Computed values

crystal & space group & system & method & remark & result \\
\hline
barium manganese zirconium oxide (Ba$_{16}$MnZr$_{7}$O$_{32}$) & No. 123 & - & r2SCAN0 & - & volume 16.4 Å³/atom \\
wurtzite CdTe & - & interstitial silicon & r2SCAN+rVV10 & with the framework broken & binding energy of one added Si atom -2.90 eV \\
Sr5Bi2Te2S6 & P-3m1 & (0001) surface & r2SCAN+rVV10 & - & surface energy 0.15 J/m2 \\
manganese tungsten selenide (MnW$_{17}$Se$_{36}$) & No. 38 & - & r2SCAN+rVV10 & - & bulk modulus 51 GPa \\
ScHI2 & P63/mmc & (0001) surface & band alignment (HSE06, as a correction to r2SCAN+rVV10) & - & margin for making hydrogen at pH 7 by HSE06 1.06 eV; margin for making oxygen at pH 7 by HSE06 0.51 eV; limiting margin for splitting neutral water by HSE06 at the most stable face 0.51 eV \\
Co2Ga2Ge & P-3m1 & - & r2SCAN+rVV10 & - & volume 13.2 Å³/atom \\
molybdenum gallium germanide (Mo$_{6}$GaGe) & No. 200 & (111) surface plane & r2SCAN & - & surface energy 2.96 J/m2 \\
ZnBeO2 & Pna21 & - & HSE06 & - & complexity factor of the electrons in HSE06 1; electron mass in HSE06, in the lightest direction 0.39 mₑ; electron mass in HSE06, in the heaviest direction 0.44 mₑ; assured complexity factor of the electrons in HSE06 1; assured density-of-states mass of the electrons in HSE06 0.40 mₑ; least vertical distance from the electrons' band to the next, near its edge, in HSE06, up to 5 eV 3.53 eV \\
Ni2Ge & Pnma & (013) surface, no spin & r2SCAN & - & work function 4.94 eV \\
MgZn3O4 & I-42m & - & r2SCAN+rVV10 & - & shear modulus 42 GPa; Young's modulus 114 GPa \\
4H-BaRhO3 & P63/mmc & - & r2SCAN & - & energy of formation -1.85 eV/atom \\
calcium magnesium oxide (Ca$_{3}$MgO$_{4}$) & No. 65 & interstitial zinc & r2SCAN, against HSE06's band edges & - & defect's donor level, below the conduction-band bottom 1.59 eV; defect's acceptor level, above the valence-band top 5.30 eV; defect's deepest level, from the nearer band edge 1.59 eV \\
CO$_{7}$Rh$_{8}$Sc$_{24}$ & No. 10 & without spin polarization & r2SCAN & - & energy of formation -1.59 eV/atom \\
Ba$_{2}$CoO$_{7}$Si$_{2}$ & No. 113 & - & HSE06 & - & net moment 0.00 μB/atom \\
titanium molybdenum boride (Ti$_{3}$MoB$_{4}$) & No. 6 & (012) surface plane & RPBE & - & adsorption energy of O by RPBE -2.172 eV \\
CN$_{3}$Ti$_{4}$(01$\bar{1}$8) surface & No. 166 & - & r2SCAN & - & work function 3.05 eV \\